DFT results

Within DFT (PBEsol), Ni2O2Se in I41md (at 4.5 GPa) is found to have a magnetic moment per atom of 0.35 μB per atom.